- Al2IrRh3W2 [Cmmm]: AM05 (remark: doubtful: it includes the strain energy of another functional's geometry) relative energy vs. I4mm ordering 0.074 meV/atom
- MnOsTa2 [P4/mmm]: PET-OMat-S (machine-learned potential) bulk modulus B_0 253 GPa
- PtS2Se2W [Cm]: optB88-vdW computed bandgap 0.00 eV
- CaInSSe [R3m]: BEEF-vdW DOS near E_F (about ±0.2 eV) 0.796 states/eV per atom, mean magnitude of the group velocity on the Fermi surface 2.123 10⁵ m/s
- MgTaCoAu [P4mm]: PET-OMat-S (machine-learned potential) modulus of rigidity (Hill average) 33.95 GPa, Young's modulus (Voigt–Reuss–Hill average) 89.83 GPa, elastic stiffness c11 105.4 GPa, elastic stiffness c12 55.60 GPa, elastic stiffness c13 96.30 GPa, elastic stiffness c33 150.7 GPa
- NbO8Ti2V [P2/m], +1% equibiaxial strain in (001): r²SCAN computed bandgap 0.48 eV
- LiBiS [P21/m]: vdW-DF2 modulus of rigidity (Hill average) 12.07 GPa, Young's modulus (Voigt–Reuss–Hill average) 30.61 GPa, Voigt-Reuss-Hill Poisson ratio ν_VRH 0.268, polycrystalline P-wave velocity 2.760 km/s, transverse wave speed c_T in a polycrystalline solid 1.554 km/s, θ_D from elastic constants 170.6 K
- Cu5PtTaTi [Pmm2], (001) in-plane biaxial strain of -3.6%, no out-of-plane cell relaxation: HSE DOS near E_F (about ±0.2 eV) 0.470 states/eV per atom
- C16H12N8S2 [P-1]: r2SCAN+D3(BJ)-ATM heat of formation 0.05 eV/atom
- Co5CuIn6 [Cmmm]: TM (remark: doubtful: it includes the strain energy of another functional's geometry) heat of formation 0.04 eV/atom
- Al2GaRh3Zr3 [Amm2]: MACE-MPA-0 (machine-learned potential) modulus of rigidity (Hill average) 35.16 GPa, Young's modulus (Voigt–Reuss–Hill average) 97.33 GPa, Voigt-Reuss-Hill Poisson ratio ν_VRH 0.384, polycrystalline P-wave velocity 4.981 km/s, transverse wave speed c_T in a polycrystalline solid 2.160 km/s, θ_D from elastic constants 280.9 K
- CdNa2Se3SiTe [Cm], at 0.5 gigapascals: GGA-PBEsol unit cell dimension a 8.074 angstrom, cell parameter along the b axis 8.067 angstrom, length of lattice vector c 6.949 angstrom, mass density 4.295 g/cc, mean nearest-neighbour (NN) spacing 2.504 angstrom, average Na-site bond length (4 nearest neighbors) 2.967 angstrom
- Cl3Ge [R-3]: GW (G0W0@HSE06) computed bandgap 7.06 eV
- Al2GaIn5N2P6 [Cm], [001] axis strained uniaxially by +2%: MACE-MPA-0 (machine-learned potential) strain energy per atom 2.632 meV/atom, uniaxial tensile stress (negative in compression) 1.970 GPa
- CoF6NaRh [P312]: GGA-PBEsol heat of formation -1.82 eV/atom
- Ni7Pt5 [P2]: MEAM (force field) (remark: without LO-TO splitting) top zone-centre optical mode 259 cm^-1
- Nb5W4Co [P4/mmm], +3% biaxial strain in the (100) plane: SevenNet-0 (machine-learned potential) (remark: not the ground state) strain energy per atom 17.85 meV/atom, mean biaxial stress (tension positive) 5.630 GPa
- Cl4LiLu [I4_1/a]: r²SCAN average electron effective mass 1.97 m0
- AlHfTi6 [P-6m2]: WC DOS near E_F (about ±0.2 eV) 0.930 states/eV per atom
- GeHgLi2S2Se2 [Fmm2], +2% equibiaxial strain in (001): CHGNet 0.3.0 (machine-learned potential) strain energy per atom 1.081 meV/atom, mean biaxial stress (tension positive) 0.341 GPa
- LaAgIn5 [P4/mmm]: r²SCAN DOS near E_F (about ±0.2 eV) 0.412 states/eV per atom
- SrAgSb [P-6m2]: PBEsol+D3(BJ) heat of formation -0.75 eV/atom
- Ga2F3 [C2/m]: GGA-PBEsol median of the energy distribution of optical transitions 5.029 eV
- CO2 [P42/mnm], started as P41212: DFT-LDA E − E(R-3c) -3.38 meV/atom
- zinc(II) chloride, 2D slab, biaxial strain ε_∥ = +1.5%: GGA-PBEsol electron affinity 3.26 eV
- Pt3ReSi4Y2 [P-4m2]: r²SCAN elastic stiffness c33 254.9 GPa, elastic stiffness c44 67.55 GPa, Voigt-Reuss-Hill Poisson ratio ν_VRH 0.319, polycrystalline P-wave velocity 5.120 km/s, transverse wave speed c_T in a polycrystalline solid 2.637 km/s, θ_D from elastic constants 341.3 K
- bilayer nickelate La-326, at 2 gigapascals: GGA-PBEsol DOS near E_F (about ±0.4 eV) 0.485 states/eV per atom
- Ta5Ti3 [P4/mmm]: PBEsol+DMFT largest paramagnetic-state d-shell local moment at long times 0.296 Bohr magnetons, largest instantaneous d-shell magnetic moment 1.638 Bohr magnetons, quasiparticle mass enhancement 1.109
- AgAlMgTe3 [Cm]: DFT-LDA computed minimum direct band gap 0.596 eV
- Au3Cu [Pmmn]: HISS DOS near E_F (about ±0.2 eV) 0.237 states/eV per atom
- Tl4HClBr2 [P2/m]: vdW-DF-C09 (remark: doubtful) average electron effective mass 0.29 m0
- MgC2 [P42/mnm]: HSE photon energy at which the absorption coefficient reaches 10 μm⁻¹ 5.830 eV, optical reflectivity at a wavelength of 589 nm 11.47 %, refractive index at 589 nm 2.024, extinction coefficient at 589 nm 0.000, refractive index at 193 nm 2.920, extinction coefficient at 193 nm 1.168